{"formula": "low-density a-InGaZnO4 (ρ = 5.24 g/cm³)", "case": "O atom (bonded to 1 In and 3 Zn at 1.97 to 2.22 Å), pristine structure from quench run 8", "xc": "r2SCAN with semicore states", "remark": "such values missed their lab check; a learned potential made the glass", "quadrupole coupling C_Q of ¹⁷O [MHz]": -1.91}